Calculated properties

| Compound | System | Method | Remark | Si-H bond length (charge state 0) [Å] | Harmonic Si-H stretch wavenumber (charge state 0) [cm-1] | Anharmonic Si-H stretch wavenumber (charge state 0) [cm-1] | Harmonic Si-D stretch wavenumber (charge state 0) [cm-1] | Anharmonic Si-D stretch wavenumber (charge state 0) [cm-1] |
|---|---|---|---|---|---|---|---|---|
| Si dangling bond (backed by three O) with added H near the interface of SiO2 on Si(111) | z = 4.8 Å into amorphous SiO₂, with z = 0 at interface 2 | r2SCAN meta-GGA | one site in one model; this method missed its lab check | 1.460 | 2342 | 2278 | 1685 | 1651 |